Ge, defect pair of a substitutional Sb dopant and a Ge vacancy (SbGe–VGe), at the measured lattice, charge 0, spin 1/2, about Cs symmetry, nucleus: Ge with 3 Ge at 2.47 to 2.57 Å, 3.64 Å from the atom with the most spin, mean of 2 alike by HSE (remark: the isotropic part lacks core polarization) → ⁷³Ge hyperfine principal value A$_{1}$ (ordered by increasing magnitude) -12.3 MHz, ⁷³Ge principal hyperfine coupling constant of intermediate magnitude -13.1 MHz, ⁷³Ge A-tensor eigenvalue of largest magnitude -14.0 MHz
zincblende SiGe, Fe substitutional on Si (FeSi), an ordered alloy, charge 0, spin 2, about C3v symmetry, nucleus: Ge with 3 Si at 2.39 to 2.40 Å and 1 Fe at 2.47 Å, 2.47 Å from the atom with the most spin by HSE (remark: the isotropic part lacks core polarization) → ⁷³Ge hyperfine principal value A$_{1}$ (ordered by increasing magnitude) -1.83 MHz, ⁷³Ge principal hyperfine coupling constant of intermediate magnitude -1.83 MHz, ⁷³Ge A-tensor eigenvalue of largest magnitude 2.18 MHz
α-Al2O3 in R-3c, Ge on Al's site next to Zr on Al's site, charge -1, spin 1/2, about C3 symmetry, nucleus: Ge with 3 O at 2.00 to 2.01 Å, part of the defect and with the most spin by HSE (remark: the isotropic part lacks core polarization) → ⁷³Ge hyperfine principal value A$_{1}$ (ordered by increasing magnitude) -172 MHz, ⁷³Ge principal hyperfine coupling constant of intermediate magnitude -172 MHz, ⁷³Ge A-tensor eigenvalue of largest magnitude -253 MHz
α-quartz SiO$_{2}$, defect pair of a Ga substitutional on Si and a Ge substitutional on Si (GaSi–GeSi), charge +1, spin 1, about C1 symmetry, nucleus: Ge with 4 O at 1.70 to 1.83 Å, part of the defect, 1.83 Å from the atom with the most spin by HSE (remark: the isotropic part lacks core polarization) → ⁷³Ge hyperfine principal value A$_{1}$ (ordered by increasing magnitude) 7.44 MHz, ⁷³Ge principal hyperfine coupling constant of intermediate magnitude 7.69 MHz, ⁷³Ge A-tensor eigenvalue of largest magnitude 8.15 MHz